Computed values

Calculations on Sc₅Ga₂Sn (I4/mcm, No. 140) with DFT-r2SCAN yield an E_form of -0.66 eV atom⁻¹.

With DFT-r2SCAN, we obtain for Pd5Cu2Si (Pbam) an E_form of -0.36 eV atom⁻¹.

With DFT-r2SCAN, we obtain for Pd₄Cu₃As₂ (P3̄m1, No. 164) a Pd-4d N(EF) per eV per Pd atom of 0.25, a Cu-3d N(EF) per eV per Cu atom of 0.11, an As-4s N(EF) per eV per As atom of 0.049 and an As-4p N(EF) per eV per As atom of 0.41.

Calculations on Hf₃Ti₂In₄ (C2/m, No. 12) with DFT-r2SCAN yield a mean net atomic charge of Hf from Bader analysis of 0.67 e, a mean net atomic charge of Ti from Bader analysis of 0.79 e and a mean net atomic charge of In from Bader analysis of -0.89 e.

Calculations on Ti₃AuC (P2₁/m, No. 11) with DFT-r2SCAN yield a mean net atomic charge of Ti from Bader analysis of 1.23 e, a mean net atomic charge of Au from Bader analysis of -1.52 e and a mean net atomic charge of C from Bader analysis of -2.16 e.

Calculations on Ba₂AlTe₃O₁₂ (R3̄m, No. 166) with DFT-r2SCAN yield a Ba-5d N(EF) per eV per Ba atom of 0.015, an Al-3p N(EF) per eV per Al atom of 0.018, a Te-5s N(EF) per eV per Te atom of 0.24, a Te-5p N(EF) per eV per Te atom of 0.013 and an O-2p N(EF) per eV per O atom of 0.093.

With DFT-r2SCAN, we obtain for ScHfCuZn (P4mm, No. 99) a shortest Hf–Cu distance of 2.78 Å, a shortest Sc–Cu distance of 2.82 Å and a shortest Hf–Zn distance of 2.85 Å.

With DFT-r2SCAN, we obtain for Ca₃Ni₂Si₂ (Pbcm, No. 57) a Ni 3d electron count per atom (filled states) of 9.0, an occupied Ni 3d band center relative to the Fermi level of -1.92 eV, a Si 3p electron count per atom (filled states) of 3.9 and an occupied Si 3p band center relative to the Fermi level of -2.43 eV.

Calculations on CuInSn₄ (C2/c, No. 15) with DFT-r2SCAN yield an unscreened plasma frequency of 5.73 eV, a r.m.s. Fermi speed of 8.68 ×10⁵ m/s, a product of electrical resistivity ρ and carrier mean free path λ of 14.0 ×10⁻¹⁶ Ω m², a lowest Drude plasma frequency of 5.14 eV, a maximum Drude plasma frequency of 6.51 eV and a ρλ product along the best axis of 11.3 ×10⁻¹⁶ Ω m².

Calculations on Ag₂SiF₆ (C2/m, No. 12) with DFT-r2SCAN yield a 44 component of the elastic stiffness tensor in Voigt notation of 5.3 GPa, a 55 component of the elastic stiffness tensor in Voigt notation of 4.3 GPa, a 66 component of the elastic stiffness tensor in Voigt notation of 3.5 GPa, a 15 component of the elastic stiffness tensor in Voigt notation of -2.6 GPa, a 25 component of the elastic stiffness tensor in Voigt notation of -5.4 GPa and a 35 component of the elastic stiffness tensor in Voigt notation of -1.1 GPa.

With r²SCAN+rVV10, we obtain for Ba12Pd5Pt (C2/m) a mean net atomic charge of Ba from Bader analysis of 0.82 e, a mean net atomic charge of Pd from Bader analysis of -1.62 e and a mean net atomic charge of Pt from Bader analysis of -1.77 e.

Calculations on Cs₂Te₂ (Pbam, No. 55) with r²SCAN+rVV10 yield a band-gap shift per unit pressure of 28.1 meV/GPa, a calculated volumetric deformation potential of the energy gap of -0.44 eV, a calculated aV (lowest direct gap) of -0.63 eV and an inverse volume compressibility of 15.6 GPa.

With DFT-r2SCAN, we obtain for La₂RuIn (Cmcm, No. 63) an unscreened plasma frequency of 3.14 eV, a r.m.s. Fermi speed of 3.35 ×10⁵ m/s, a product of electrical resistivity ρ and carrier mean free path λ of 19.1 ×10⁻¹⁶ Ω m², a lowest Drude plasma frequency of 1.80 eV, a maximum Drude plasma frequency of 3.97 eV and a ρλ product along the best axis of 13.5 ×10⁻¹⁶ Ω m².

With r²SCAN+U, we obtain for Ca2TiTaO6 (C2/m) an electric field gradient Vzz at Ca of -2.45 ×10²¹ V/m², a calcium electric field gradient (EFG) asymmetry parameter of 0.45, a Ca NQCC (absolute value) of 2.42 MHz, a highest ν_NQR(Ca) of 0.508 MHz, an electric field gradient Vzz at Ti of 5.97 ×10²¹ V/m² and a titanium electric field gradient (EFG) asymmetry parameter of 0.07.

With DFT-r2SCAN, we obtain for Sc₃PdO (Cmcm, No. 63) a real part ε1 of the complex permittivity for 633 nm light of -6.3 and an imaginary part of the dielectric function at 633 nm of 14.

With DFT-r2SCAN, we obtain for Au3Zn2Al2 (C2/m) a shortest Au–Al distance of 2.51 Å and a shortest Au–Zn distance of 2.65 Å.